First-principles data

When an O atom (bonded to 2 In and 1 Ga; 3.50 Å from the defect) at an O vacancy holding one H (charge +1; as H on metal; the missing O was bonded to 3 In; nearest metals In at 1.9 Å, In at 2.1 Å, In at 2.1 Å, Zn at 3.2 Å and Zn at 3.4 Å) in underdense amorphous InGaZnO₄ of density 4.75 g/cm³ is calculated with r²SCAN (remark: such values missed their lab check; a learned potential made the glass), the ¹⁷O NMR quadrupolar coupling parameter C_Q is 3.40 MHz and the quadrupolar asymmetry parameter η_Q is 0.42.